PBEsol gives Co₂NiPtCu₆ in Pm an energy of mixing from CoNiCu3 and CoPtCu3 in the R3m structure of -20.83 meV/atom, a Poisson's ratio (Hill average) of 0.327, a longitudinal speed of sound in a polycrystal of 5.260 km/s, a transverse speed of sound in a polycrystal of 2.670 km/s and an elastic Debye temperature of 394.7 K.